{"formula": "orthorhombic Hf₀.₅Zr₀.₅O₂ thin film between (111)-oriented TiN electrodes", "case": "Ti atom (bonded to 3 N at 2.07 to 2.13 Å, 1 O at 2.16 Å and 1 Hf at 3.43 Å; 2.0 Å from the defect's centre; in the electrode's outer plane that the polarization points away from) at an O vacancy (1.4 Å outside the electrode's outer plane that the polarization points away from) in a stack", "xc": "PBEsol ΔSCF on r2SCAN geometries", "remark": "atoms' shifts narrowly missed their lab check; one small model of the interface; the stack's own moments are left out", "Ti 2p CLS vs. the same atom with the defect absent [eV]": -0.21, "initial-state contribution to the Ti 2p core-level shift relative to the same atom without the defect [eV]": -0.24, "final-state term of ΔEB(Ti 2p) relative to the same atom in the defect-free model [eV]": 0.03}